{"formula": "a free-standing (0001) film of 7 cation layers cut from α (corundum, R-3c) Al2O3", "case": "indexed on a 4.8 × 4.8 × 13.0 Å cell, 2×2 cell, bare, doped with 1 Ga for Al per 78 Å² cell, dopants in the middle layers", "xc": "r²SCAN+rVV10", "remark": "not checked against measurements", "average effective coordination number of Ga": 5.7, "avg. bond length (Ga) [Å]": 1.953, "average q_Bader(Ga) [e]": 1.98, "mean change of the bond vectors well away from the dopants [Å]": 0.00}